Simulation summary

| formula | space group | functional | result |
|---|---|---|---|
| Eu6N3I2Cl | P-3m1 | r2SCAN meta-GGA | cell volume per atom 24 Å^3/atom |
| SrCu2As4 | I4/mmm | HSEsol | formation energy from the elements -0.3 eV/atom |
| Rh2CuZn4Sn | R3m | r2SCAN meta-GGA | modulus of elasticity in shear 40 GPa; E 111 GPa |
| BaCoOS | Cmcm | r2SCAN+rVV10 | calculated density 5.39 g/cm3; formation energy with respect to competing phases 12 meV atom⁻¹; crystal binding energy relative to isolated atoms 5.14 eV/atom |